Computed values

Calculations on the band of the O-H stretch of hydrogen-bonded OH bonded to Si (the higher in wavenumber of 2 such; one mode per cell) at the reacting site after the step O-H* + SiH3(NiPr2) → O-SiH3* + HNiPr2 on amorphous SiO2 with 4.1 OH per nm² (1.5 nm² cell) with r2SCAN+rVV10 (remark: one small patch, and a learned potential made the glass; the product may have lower forms) yield a mean length of the stretching bonds of 0.973 Å, a Cartesian force constant between the bond's two atoms (along the bond) of 44.3 eV/Å² and a hydrogen-bond length from H to O of 1.90 Å.
With rev-vdW-DF2, we obtain for the band of the C-C stretch of CH3 bonded to C (mixed with the wag of CH2 bonded to C and Si; one mode per cell) at the reacting site after the step Si-H* + Si(nPr)(OMe)3 → Si-Si(nPr)(OMe)2* + MeOH on Si(100)-(2×1), with one H on each dimer atom (1.2 nm² cell) (remark: the product may have lower forms) a mean length of the stretching bonds of 1.527 Å.